LiLuSTe [P3m1] was studied in HISS+SOC, where its calculated band gap equals 2.48 eV.